Computed values

formula	system	method	effective coordination number of Ba	mean bond length of Ba [Å]	effective coordination number of Hf	mean bond length of Hf [Å]	effective coordination number of O	mean bond length of O [Å]
HfO$_{2}$ + 3.12 at.% Ba (cation basis), orthorhombic Pbca, antipolar, with 1.56% of O sites empty to balance the dopant charge	clamped to the polar phase's (001) plane at -3% biaxial strain, in its own lowest orientation, one quasi-random Hf31BaO63 cell	r²SCAN+rVV10	7.2	2.610	6.7	2.123	3.3	2.122